Computed values

Crystal & Space group & Functional & Remark & Result \\
\hline
Ga4MgSr & P-6m2 & PET-OMat-S (machine-learned potential) & - & volume 21.8 Å³/atom \\
PbH3BrClF & Pnma & LDA & - & electron band mass 1.45 mₑ \\
BiZr2Sb3 & Fmm2 & MS1 & doubtful: it includes the strain energy of another functional's geometry & ΔEf -0.53 eV/atom \\
Zn5BeS5Se & P3m1 & PBEsol & - & density 4.205 g/cm³; nearest-neighbor distance averaged over all atoms 2.276 Å; unit-cell parameter a 3.757 Å; c 18.59 Å; ⟨d⟩ from the Be site to its 4 NNs 2.213 Å \\